Simulation summary

W in Im-3m, C_{i} diffusion, at the highest-energy saddle point for 3D diffusion, C coordinated by 4 W by r2SCAN → minimum C-W distance 1.99 angstrom, C offset from the nearest ideal W position 1.77 angstrom, carbon hopping distance 1.59 angstrom